Formula & Space group & System & Method & Result \\
\hline
BeCo & Pm$\bar{3}$m & - & HSE06 & magnetic moment per atom 0.01 μB per atom \\
GaAl$_{3}$Sb$_{4}$ & P$\bar{4}$m2 & external pressure of 8 GPa & LDA & unit-cell parameter a 4.171 angstrom; unit cell dimension c 11.75 angstrom; calculated density 5.180 g/cc; average nearest-neighbour interatomic distance 2.548 angstrom; shortest bond length from Sb to its first coordination sphere 2.537 angstrom; maximum distance from Sb to its first-shell neighbors 2.556 angstrom \\
Nb2C & P-3m1 & +1.5% uniaxial strain along [11-20], other dimensions held & PBEsol & density of states N(E) averaged over approximately E$_{F}$ ± 0.2 eV 0.487 states/eV per atom \\
InAlN2 & P3m1 & +1% uniaxial strain along [0001] & PET-MAD-S 1.6 (machine-learned potential) & average volume per atom 13.0 A^3/atom \\